Simulation summary

intermetallic LiScPdSn in F-43m; PET-OMAD-S (machine-learned potential); formation enthalpy -0.82 eV/atom
tantalum chromium molybdenum carbide (TaCrMo4C4) in P2/m; hybrid DFT (HSE06) (remark: doubtful); formation enthalpy -0.11 eV/atom
Ga2 Ge1 O5 in Cmcm; r2SCAN+D3(BJ) (remark: doubtful: it includes the strain energy of another functional's geometry); formation enthalpy -1.97 eV/atom
intermetallic PdAu3In2 in C2/m; DFT (r2SCAN) (remark: doubtful: it includes the strain energy of another functional's geometry); formation enthalpy -0.21 eV/atom
Zr3TiSe8 in R-3m, sheet, 1 layer; DFT (r2SCAN) (remark: doubtful: it includes the strain energy of another functional's geometry); formation enthalpy -1.48 eV/atom
NbP2 in C2/m; hybrid DFT (HSE06) (remark: doubtful: it includes the strain energy of another functional's geometry); formation enthalpy -0.82 eV/atom
niobium platinum germanide (NbPtGe) in Pnma; mBEEF (remark: doubtful: it includes the strain energy of another functional's geometry); formation enthalpy -0.66 eV/atom
intermetallic Mg6AuBi2 in P-62m; DFT-PBEsol; formation enthalpy -0.34 eV/atom
barium zirconium tantalum oxide (Ba2ZrTaO6) in Fm-3m; DFT (r2SCAN); formation enthalpy -3.38 eV/atom
hafnium tungsten sulfide (HfWS4) in P21; DFT (LDA) (remark: doubtful: it includes the strain energy of another functional's geometry); formation enthalpy -1.00 eV/atom
rubidium platinum sulfide (RbPt2S3) in R-3m; DFT (r2SCAN); formation enthalpy -0.83 eV/atom
indium gallium aluminum nitride (In2Ga2Al3N7) in R3m; hybrid DFT (HSE06); formation enthalpy -0.68 eV/atom